Calculated properties

Compound; Symmetry; Case; Theory; Isotropic surface stress f (tensile positive) [N/m]
TiMoC2; R-3m; (10-14) face, terminated by TiMoC2 over TiMoC2; r2SCAN; 3.2
PdSb2; Pa-3; (1 1 0) face, terminated by half a layer of Sb over PdSb; r2SCAN; -0.3
Zn2OSe; I-42d; (101) surface, ending in half a plane of Zn over Se; r2SCAN; 2.0
ordered InSb0.75As0.25; P-43m; (1 0 0) face, terminated by half a layer of Sb over 2 In; r2SCAN+rVV10; 0.9
Ag2W2O7; P-1; (1 0 0) face, terminated by O over O and O; r2SCAN; 0.6
PbSnTe2; R-3m; (10-14) face, terminated by PbSnTe2 over PbSnTe2; r2SCAN+rVV10; 0.0
Ge2Te3; P-31m; (10-11) face, terminated by Te over Ge; r2SCAN+rVV10; 0.0
SrLaGa3; Cmcm; (110) surface, ending in La over Sr; r2SCAN; 0.3
TmNiGa4; Cmcm; (0 1 0) face, terminated by half a layer of Ga over Ga; r2SCAN; 1.5
Nb2Se3; P21/m; (10-1) surface, ending in Se over Se and Se; r2SCAN; 0.7
wurtzstannite Cu2HgGeS4; -; (1 1 0) face, terminated by HgS over CuS; r2SCAN; -0.4
SmRhZn; Pnma; (210) surface, ending in Rh over Sm; r2SCAN; 1.0